{"compound": "Pd7Ge", "space_group": "Fm-3m, #225", "method": "DFT-HSE06", "calculated Eg [eV]": 0.00}
{"compound": "Zn4MgSe2Te3", "space_group": "R3m, #160", "system": "-2% uniaxial deformation along [11-20]", "method": "MACE-MPA-0 (machine-learned potential)", "average volume per atom [Å3/atom]": 28.0}
{"compound": "Li2CN2", "space_group": "I4/mmm, #139", "system": "(001) plane strained biaxially by +1%, remaining dimensions unchanged", "method": "optB88-vdW", "effective mass of electrons [m_e]": 0.84}
{"compound": "C12F8N4S2", "space_group": "C2/m, #12", "method": "SevenNet-l3i5 (machine-learned potential)", "remark": "doubtful: it includes the strain energy of another functional's geometry", "ΔEf [eV per atom]": -0.35}
{"compound": "ReCaF6", "space_group": "R-3, #148", "system": "-0.8% uniaxial deformation along [0001]", "method": "B1WC", "extinction coefficient κ (λ = 589 nm)": 0.000}
{"compound": "SrPdSe", "space_group": "I41md", "method": "vdW-DF2", "ΔEf [eV per atom]": -1.25}
{"compound": "CdMgSe2", "space_group": "Cmc21", "method": "DFT-r2SCAN", "average volume per atom [Å3/atom]": 25.7}
{"compound": "HgPbSeTe", "space_group": "P2/m, #10", "method": "DFT-r2SCAN", "D(E) averaged from about 0.2 eV below to about 0.2 eV above EF [states/eV per atom]": 0.226}
{"compound": "Ba2UMnO6", "space_group": "Fm-3m", "method": "DFT-r2SCAN", "remark": "doubtful: the cell is unstable against strain in DFT", "polycrystalline P-wave velocity [km/s]": 5.111, "transverse wave speed cT in a polycrystalline solid [km/s]": 2.758, "θD from elastic constants [K]": 370.8}
{"compound": "LaCaSe2", "space_group": "P4/mmm, #123", "system": "+1.5% equibiaxial strain in (001)", "method": "DFT-r2SCAN", "εzz (z normal to the (001) plane) [%]": -0.389}
{"compound": "AlAsS2", "space_group": "P2/c, #13", "method": "PET-OMAD-S (machine-learned potential)", "ΔEf [eV per atom]": -0.57}
{"compound": "Ta3B2", "space_group": "P4/mbm", "system": "+1.5% uniaxial strain along [100]", "method": "r2SCAN+rVV10", "D(E) averaged from about 0.2 eV below to about 0.2 eV above EF [states/eV per atom]": 0.246}
{"compound": "CoTe", "space_group": "P4/nmm", "observed": "CoTe (B8, P63/mmc): density = 8.77 g/cm³", "method": "rVV10", "cell parameter a [Å]": 3.779, "lattice constant c [Å]": 6.120, "density [g/cm³]": 7.086, "mean distance to the closest neighbouring atom [Å]": 2.505}
{"compound": "CsPbI3", "space_group": "Cmcm", "method": "B3LYP", "calculated Eg [eV]": 3.52}
{"compound": "In3CuZr4", "space_group": "P4/mmm, #123", "method": "SevenNet-0 (machine-learned potential)", "elastic stiffness constant C44 [GPa]": 43.38, "isotropic Poisson ratio (VRH)": 0.386, "polycrystalline P-wave velocity [km/s]": 4.235, "transverse wave speed cT in a polycrystalline solid [km/s]": 1.825, "θD from elastic constants [K]": 221.4}
{"compound": "Sc2TaC2", "space_group": "C2/c", "system": "-1% biaxial strain in the (001) plane", "method": "r2SCAN+SOC", "calculated Eg [eV]": 0.00}